DFT results

crystal & space group & theory & remark & theoretical energy band gap [eV] \\
\hline
SnSi3 & P3m1 & PW91 & doubtful: so small a gap may close between the k-points & 0.03 \\
SrPbHf2O6 & P4/mmm, tetragonal & GW (G0W0@PBE) & - & 3.83 \\